| Compound | Space group | Functional | Volume per atom [Å^3/atom] |
|---|---|---|---|
| Mg3Cd3SeSTe4 | Cm | MACE-MPA-0 (machine-learned potential) | 32.5 |